Calculated properties

* Nb₂Mn₃Ir (No. 194): r2SCAN energy of formation -0.29 eV per atom